We ran r2SCAN on the (311) face of Ge4InPd2Y4 (space group C2/m, No. 12) and found that its surface energy σ is 1.2 J/m2.
When CHoRu2Si (space group Cmcm, No. 63) is calculated with phonons alone in r²SCAN, at 300 K, the r2SCAN electron mean free path at 300 K, including any spin-orbit correction is 4.9 nm and the ρph(300 K) is 37.80 μΩ·cm.
We ran TASK on Ga2O3 (gallia) (space group Cmc21, No. 36) and found that its calculated Eg^dir − Eg (TASK) is 0.00 eV.
We ran Boltzmann transport at a constant relaxation time (r²SCAN's bands fitted to HSE06's, with spin-orbit coupling) on chalcopyrite magnesium germanium phosphide (temperature: 600, bands: hse06, doping: 19) and found that its CRTA Seebeck coefficient α at 600 K for 10¹⁹ cm⁻³ electron doping is -372 μV/K, its transport effective mass at an electron density of 10¹⁹ cm⁻³ and 600 K is 0.42 m_e, its Nv*K* (n-type, 10¹⁹ cm⁻³, 600 K) is 3.1, its (S²σ)_max for electron doping (CRTA, τ = 10 fs, T = 600 K) is 32.4 μW/(cm K²), its peak thermoelectric power factor (PF) for electrons along the most favorable axis at 600 K with a constant relaxation time of 10 fs is 38.0 μW/(cm K²) and its n-type power factor anisotropy at 600 K (best-axis peak over worst-axis value at the same doping) is 1.4.
When Pb3Sr (space group Pm-3m, No. 221) is calculated with r2SCAN, the mass density is 9.40 g/cm3, the E_compound − E_competing phases is 8 meV per atom, the cohesive energy (E_coh) is 3.01 eV atom⁻¹ and the total DOS at the Fermi energy is 0.25 per eV per atom.
We ran HSE06, of the electrons alone, at long wavelengths on Sr2SiS4 (space group P21/m) and found that its birefringence is 0.008 and its n is 2.062.
We ran r2SCAN on Dy2Tl (space group Pmmn, No. 59) and found that its mass density is 10.55 g/cm3, its E_compound − E_competing phases is 15 meV per atom and its total DOS at the Fermi energy is 0.46 per eV per atom.
We ran r2SCAN on MnNi4Zn3 (space group I4/mmm, No. 139) and found that its ΔEf is -0.2 eV atom⁻¹.
We ran HSE06 on O28U5Y9 (space group P-1, No. 2) and found that its calculated minimum vertical gap between the valence and conduction bands is 2.42 eV, its mass density is 7.78 g/cm3 and its E_compound − E_competing phases is -1 meV per atom.
When InO4Ru (space group P21/c, No. 14) is calculated with r2SCAN, the mass density is 6.61 g/cm3, the E_compound − E_competing phases is 5 meV per atom and the cohesive energy (E_coh) is 4.71 eV atom⁻¹.
When β-copper(II) orthovanadate is calculated with r²SCAN+U, the calculated minimum vertical gap between the valence and conduction bands is 1.89 eV.
We ran r²SCAN+rVV10 on the (11-20) surface of CaTa4O11 (space group P6322) and found that its ionisation energy is 7.4 eV.
We ran r2SCAN on CuGa4Pd3 (space group R3, No. 146) and found that its ΔEf is -0.5 eV atom⁻¹.
When wurtzite-stannite Cu2CdGeS4 (space group Pmn21) is calculated with the Bethe-Salpeter equation for an X-ray absorption spectrum (on r²SCAN's bands) (remark: at one of S's 3 sites), the σ_abs at the first S K-edge XAS peak (BSE) is 0.21 Mb.
When Mg7Sn (space group P-6m2, No. 187) is calculated with r2SCAN, the shear modulus of elasticity is 17 GPa and the Young's modulus is 46 GPa.
We ran r2SCAN on As3Ba2Y (space group C2/m, No. 12) and found that its ΔEf is -1.2 eV atom⁻¹.